First-principles data

Formula, Space group, System, measured, Functional, Remark, Calculated Eg^dir [eV]
TeSe, P212121, "(010) surface, 6.6 Å film", "bulk Se0.5Te0.5 (alloy, P3121): optical gap 0.75 eV (approximate, nominal composition, optical absorption)", PBEsol, -, 0.543
Ge₄SSe₂Te, Pm, "atomically thin sheet, 3 layers", -, HSE06, -, 1.415
MgIn₈(001) slab, I4/mmm, 7.3 Å film, -, HSE06, doubtful, 0.464
AgTeI(100) slab, C2/m, 10.9 Å film, -, HISS+SOC, -, 1.065
Sr₃SSe₂(11-20) slab, P-3m1, 10.8 Å film, -, PBEsol, -, 1.733
Sr₂ZnNAs(010) slab, P2₁/m, 6.0 Å film, -, r2SCAN, -, 0.934
Na4InBr5, -, "(100) film, about 14 Å thick ({310} on the underlying cubic axes), with Li for the outermost Na", -, HISS, -, 3.208
RbAgH₂Br₄(010) slab, I222, 4.0 Å film, -, TASK, -, 5.265